r2SCAN predicts that CNbSnTi (P6₃mc) has a colour CIELAB (L*) of 73, a colour CIELAB (a*) of 1, a colour CIELAB (b*) of -5 and a colour CIELAB (C*) of 5.
r2SCAN predicts that Au₂IrMg₅ (Pbam) has a plasma frequency of 4.41 eV, a rms Fermi velocity of 7.74 ×10⁵ m/s, a resistivity times mean free path of 21.2 ×10⁻¹⁶ Ω m², a lowest plasma frequency of 3.86 eV, a highest plasma frequency of 4.76 eV and a resistivity times mean free path along best axis of 18.5 ×10⁻¹⁶ Ω m².
r2SCAN predicts that Ba₄O₁₂Ta₂W (R3m) has a bulk modulus of 121 GPa.
r2SCAN predicts that NbAs (Cmcm) has a mean interband ε2 from 800 to 2500 nm of 37.
r2SCAN+rVV10 gives CaIn₂Te₄U (P2/m) a nearest neighbours (U–Te) of 3.06 Å, a nearest neighbours (Ca–Te) of 3.17 Å and a nearest neighbours (In–Te) of 3.28 Å.
r2SCAN predicts that BaMnP₂Ru (I4̄m2) has a shear modulus of 48.7 GPa, a Young's modulus of 122 GPa, a Poisson ratio of 0.26, a density of 5.99 g/cm³, a hydrostatic bulk modulus of 83.0 GPa and a universal anisotropy index of 0.30.
r2SCAN predicts that Mn₃Zr (R3̄m) has a mean Bader basin volume (Zr) of 16.1 Å³ and a mean Bader basin volume (Mn) of 16.0 Å³.
r2SCAN predicts that Y2IrSi2 (P4/mbm) has an energy of formation of -1.01 eV per atom.